[HSE06 hybrid DFT] olivine-type LiInGeO4: theoretical energy band gap = 4.26 eV